Formula, Symmetry, System, Method, Remark, Result
defect chalcopyrite ZnGa2Te4, I-4, Te vacancy, HSE, -, (2+/0) transition level above the valence band 0.44 eV; (2+/0) transition level below the conduction band 1.37 eV; (0/−) acceptor level above the valence band 1.42 eV; (0/−) acceptor level below the conduction band 0.38 eV; (−/2−) double acceptor level above the valence band 1.49 eV; (−/2−) double acceptor level below the conduction band 0.31 eV
Fe2Co2Ge, R-3m, "(01-15) surface, ending in Fe2Co2Ge over Fe2Co2Ge", r²SCAN, -, surface energy σ 1.98 J/m²
perovskite strontium hafnium sulfide, Pnma, "Eu_Sr center, defect formation energy minimized over growth conditions", r2SCAN with HSE06 band edges, -, formation energy at the VBM for charge state +1 -0.97 eV; formation energy at the VBM for charge state 0 -0.02 eV
rhodium tantalum oxide RhTaO4, I4_1md, "(100) surface, O-terminated, with RhTaO2 beneath, from the bulk band edges", HSE, -, ionization potential 7.51 eV
Ti5Mn3, P4/mmm, "(100) surface, ending in Ti3Mn over Ti2Mn2", r²SCAN, -, E_vac − E_F 3.66 eV
ZrRh2Pt, P4/mmm, "(100) surface, ending in half a plane of RhPt over ZrRh", r²SCAN, -, mean of the two principal surface stresses (tension positive) 1.5 N/m
hexagonal lanthana, -, La_i center, HSE, -, (4+/3+) transition level above the valence band 0.53 eV; (4+/3+) transition level below the conduction band 4.75 eV; (3+/2+) triple donor level above the valence band 4.04 eV; (3+/2+) triple donor level below the conduction band 1.24 eV
Ca1.75Y0.25Ru2O7, Fd-3m, random solid solution, r²SCAN, -, mixing enthalpy ΔH_mix -13.0 meV per atom; solid-solution interaction parameter W -0.654 eV per shared site; net spin moment m_s 0.00 μB per atom; mass density 5.10 g/cc; (V − V_Vegard)/V_Vegard 0.0 %
(100) RbF·H2O surface, Pnma, "Rb-terminated, with F beneath", r²SCAN, -, mean of the two principal surface stresses (tension positive) -0.1 N/m
barium nickel silicide BaNi2Si, Pmmn, dilute B_Si center, r²SCAN, -, dissolution enthalpy under solute-saturated conditions 1.03 eV; volume change ΔV -9.5 Å³ per solute atom
barium hafnium titanium oxide Ba4HfTi3O12, I4mm, "(110) surface, terminated by a half-occupied layer of O, with Ba2HfTiO2 beneath, from the bulk band edges", HSE, -, conduction band minimum below the vacuum level 4.01 eV
MgBe2S3, Cc, "Li on Be's site, site 4a at 0.5 0.24 0.99", r2SCAN with HSE06 band edges, further charges may be stable, emission FWHM at 300 K for electron capture in charge state 0 0.45 eV
indium gallium aluminum antimonide InGaAlSb3, Imm2, "C_Sb center, site multiplicity 2, Wyckoff letter b, coordinates 0, 0.5, 0.59", r2SCAN+rVV10 with HSE06 band edges, -, (0/−) acceptor level above the valence band 0.02 eV; (0/−) acceptor level below the conduction band 0.93 eV
(101) AgInTeSe surface, I2_12_12_1, "Ag-terminated, with Se beneath, from the bulk band edges", r2SCAN+rVV10, -, conduction band minimum below the vacuum level 4.94 eV
Cu3P4S3Br3, Pnma, H_i center, r2SCAN with HSE06 band edges, -, "zero-phonon line energy E_ZPL for capture of a hole by the defect with charge -1 1.62 eV; relaxation energy E_rel (hole capture, initial charge -1) 0.30 eV; average phonon energy ⟨ħω⟩ for hole trapping at a defect of charge -1 40 meV; lower bound to the Huang-Rhys S factor for hole capture at a centre in charge state -1 7.3; classical nonradiative hole-trapping barrier (defect charge -1 before capture) 1.49 eV; PL peak position for radiative hole capture by the -1 charge state 1.33 eV"
lanthanum chromium oxide La2CrO6, C2/c, "(001) surface, LaO-terminated, with O beneath", r²SCAN, -, displacement of surface oxygen atoms away from the middle of the slab 0.13 Å; displacement of surface lanthanum atoms away from the middle of the slab -0.28 Å